First-principles data

Pa3Co2 [R-3, No. 148] / r2SCAN / shear modulus: 24 GPa / E-modulus: 67 GPa
BaAgGe [R32] / r2SCAN / shear modulus: 24 GPa / E-modulus: 60 GPa
YNb4C5 [R-3m, No. 166] / r2SCAN / shear modulus: 189 GPa / E-modulus: 458 GPa
sodium fluoride (NaF) [I41md, No. 109] / r2SCAN+rVV10 / shear modulus: 30 GPa / E-modulus: 77 GPa [lab value: NaF (Fm-3m): shear modulus 31 GPa (polycrystal, 298 K), Young's modulus 76 GPa]
trirutile cobalt tantalate / r2SCAN+U / shear modulus: 91 GPa / E-modulus: 238 GPa
LiCoAl2 [Fm-3m] / r2SCAN / shear modulus: 77 GPa / E-modulus: 191 GPa
NbMnCo2 [Fm-3m] / r2SCAN / shear modulus: 94.1 GPa / E-modulus: 242 GPa
NaLiPtZn [F-43m, No. 216] / r2SCAN / shear modulus: 25 GPa / E-modulus: 66 GPa
lithium metasilicate (Li2SiO3) [Cmc21, No. 36] / PBE / shear modulus: 51 GPa / E-modulus: 125 GPa
GdCrAlB6 [Imm2, No. 44] / PBE / shear modulus: 163 GPa / E-modulus: 385 GPa
CaCu3Al4O12 [Im-3] / r2SCAN / shear modulus: 126 GPa / E-modulus: 318 GPa
Zr2ZnGa7 [Immm, No. 71] / PBE / shear modulus: 44 GPa / E-modulus: 113 GPa